Calculated properties

Formula; Space group; Case; Theory; Remark; Result
Mo2CrB2; P4/mbm; (110) slab, spin polarisation off; DFT-PBEsol; -; E_surf 3.7 J m⁻²
Mg2InO4; P21/m; -; DFT-r2SCAN; -; "density 4.63 g cm⁻³; energy relative to the most stable decomposition products 105 meV/atom; cohesive energy 4.71 eV per atom"
Cr2SiBi; C2/m; -; r²SCAN+rVV10; -; enthalpy of formation -0.1 eV per atom
EuPtTiTe5; Pm; -; DFT-r2SCAN; -; "density 6.72 g cm⁻³; energy relative to the most stable decomposition products 68 meV/atom; cohesive energy 3.88 eV per atom; D(E_F) 0.49 per eV per atom"
As2Te3; R3c; orbitals: As Te; r²SCAN+D4; -; "relative As-p weight at the conduction band edge of the isolated layer 34 %; monolayer CBM Te(s) fraction 2 %; relative Te-p weight at the conduction band edge of the isolated layer 51 %"
Cu4FeGaRh4O11; P3m1; -; r²SCAN+U; the magnetic order is undecided; "maximum on-site magnetic moment 3.61 μB; μ_0M_s 0.00 T"
CrP2O7; P21; -; r²SCAN+U; -; K_0 70 GPa
CuSi; P63/mmc; -; DFT-r2SCAN; -; "density 5.52 g cm⁻³; cohesive energy 4.15 eV per atom; D(E_F) 0.268 per eV per atom"
MoSi3; Pmma; -; DFT-r2SCAN; -; cell volume per atom 15 Å³ per atom
Mg2Al2O5; P-1; -; DFT-r2SCAN; -; cell volume per atom 9 Å³ per atom
CuCo2Se3; P3m1; -; r²SCAN+rVV10; -; enthalpy of formation -0.2 eV per atom
V3Co3GaGe2; P-62m; -; DFT-r2SCAN; -; "density 7.71 g cm⁻³; energy relative to the most stable decomposition products 138 meV/atom; cohesive energy 4.53 eV per atom; D(E_F) 0.67 per eV per atom"